Calculated properties

With r2SCAN molecular dynamics, we obtain for one impact of a neutral 35 eV Ar atom on clean β-Si<sub>3</sub>N<sub>4</sub> (0001) surface after reconstruction (along the surface normal, targeted 0.1 Å off the highest Si atom, path 0.10 Å from Si (0.6 Å below the top) and 1.66 Å from N (at the top), 0 K slab, depth zero at the host's highest atom, positive downward) (remark: one trajectory, not a mean) a depth z of the projectile 1 fs into the simulation of -3.17 Å, a depth z of the projectile 6 fs into the simulation of -2.52 Å, a depth z of the projectile 11 fs into the simulation of -1.87 Å, a depth z of the projectile 16.2 fs into the simulation of -1.22 Å, a depth z of the projectile 22.2 fs into the simulation of -0.63 Å and a depth z of the projectile 23.5 fs into the simulation of -0.56 Å.